- amorphous oxide of In and Zn in the atomic ratio 1:1, Zn atom (bonded to 4 O at 1.85 to 2.03 Å), defect-free, quenched sample 7: LAK on r2SCAN geometries (remark: such values missed their lab check; a learned potential made the glass) electric quadrupole interaction constant C_Q(⁶⁷Zn) -25.3 MHz
- amorphous multicomponent oxide with In, Ga and Zn cations in a mole ratio of 1:1:4, Zn atom (bonded to 4 O; 2.64 Å from the defect) at interstitial H (charge -1; as a hydroxyl; nearest metals Zn at 2.4 Å, Ga at 2.6 Å, Zn at 2.6 Å, Ga at 2.7 Å and Zn at 2.8 Å): r2SCAN (remark: such values missed their lab check; a learned potential made the glass; the structure isn't a minimum in HSE06; it may ionize in a larger cell; metals trap two of the electrons, and in HSE06 such forms are almost never as stable as charge +1; includes a lasting rearrangement of the glass) electric quadrupole interaction constant C_Q(⁶⁷Zn) -15.6 MHz, η (EFG) 0.19